Calculated properties

With r²SCAN, we obtain for orthorhombic Pd₅Co₃ in Cmmm, No. 65 an average vacancy-set energy of 1.25 eV. Calculations on orthorhombic Rh₂Ni in Immm, No. 71 with r²SCAN yield an average vacancy-set energy of 1.69 eV. Calculations on orthorhombic Pt₂Mo in Immm, No. 71 with r²SCAN yield an average vacancy-set energy of 1.91 eV. Calculations on LaFeNi8Ge4 in Fmm2 with r²SCAN yield an average vacancy-set energy of 0.70 eV. Calculations on hexagonal AlPm₃ in P6₃/mmc, No. 194 with r²SCAN yield an average vacancy-set energy of 1.22 eV. Calculations on orthorhombic Co₃Mn₅ in Cmmm, No. 65 with r²SCAN yield an average vacancy-set energy of 2.10 eV. Calculations on Fe8Ga in I4/mmm with r²SCAN yield an average vacancy-set energy of 1.55 eV. Calculations on ScVGe in I4/mmm with r²SCAN yield an average vacancy-set energy of 2.33 eV. With r²SCAN, we obtain for trigonal AlCo₂Si₂ in P3̄m1, No. 164 an average vacancy-set energy of 1.44 eV. With r²SCAN, we obtain for tetragonal SnCo₄Mn₃ in I4/mmm, No. 139 an average vacancy-set energy of 1.38 eV. With r²SCAN, we obtain for tetragonal RuMn₂Si in I4̄m2, No. 119 an average vacancy-set energy of 1.55 eV. Calculations on orthorhombic ZnNiPr₂ in Amm2, No. 38 with r²SCAN yield an average vacancy-set energy of 0.85 eV. Calculations on monoclinic Al₁₃Co₄ in C2/m, No. 12 with r²SCAN yield an average vacancy-set energy of 0.21 eV. With r²SCAN, we obtain for V2Fe7 in P-3m1 an average vacancy-set energy of 2.28 eV. With r²SCAN, we obtain for monoclinic Ga₅Pd₁₃ in C2/m, No. 12 an average vacancy-set energy of 0.91 eV. With r²SCAN, we obtain for FeGaSi in I4mm an average vacancy-set energy of 0.77 eV. Calculations on tetragonal AlFeSi in I4mm, No. 107 with r²SCAN yield an average vacancy-set energy of 0.62 eV. Calculations on Sc3AlSi2 in Cmcm with r²SCAN yield an average vacancy-set energy of 2.20 eV. With r²SCAN, we obtain for monoclinic Ga₂CuBa₃ in C2/c, No. 15 an average vacancy-set energy of 0.98 eV. With r²SCAN, we obtain for monoclinic TaZr₂C₂ in C2/c, No. 15 an average vacancy-set energy of 3.39 eV. With r²SCAN, we obtain for tetragonal Mn₂YGe₂ in I4/mmm, No. 139 an average vacancy-set energy of 1.27 eV. With r²SCAN, we obtain for ThCr2Si2-type Co₂SrSi₂ an average vacancy-set energy of 2.07 eV. With r²SCAN, we obtain for LaCu3Al2 in Cmmm an average vacancy-set energy of 1.48 eV. With r²SCAN, we obtain for orthorhombic Al₂NiEr in Cmcm, No. 63 an average vacancy-set energy of 2.20 eV. With r²SCAN, we obtain for orthorhombic Zn₉Ni₂Zr₃ in Immm, No. 71 an average vacancy-set energy of 1.25 eV. Calculations on Ni5InAl2 in I4/mmm with r²SCAN yield an average vacancy-set energy of 0.93 eV. Calculations on tetragonal ZnNi₄La₂Si₃ in P4̄m2, No. 115 with r²SCAN yield an average vacancy-set energy of 1.41 eV. With r²SCAN, we obtain for monoclinic IrNiDy₂ in P2₁/m, No. 11 an average vacancy-set energy of 1.90 eV. Calculations on CuSb in P63/mmc with r²SCAN yield an average vacancy-set energy of 0.55 eV. Calculations on hexagonal Mn₃Ta₂Ge in P6₃/mmc, No. 194 with r²SCAN yield an average vacancy-set energy of 2.54 eV. Calculations on monoclinic Ni₂CaSi₃ in C2/m, No. 12 with r²SCAN yield an average vacancy-set energy of 0.79 eV. With r²SCAN, we obtain for tetragonal Ir₂Ni in I4/mmm, No. 139 an average vacancy-set energy of 1.83 eV.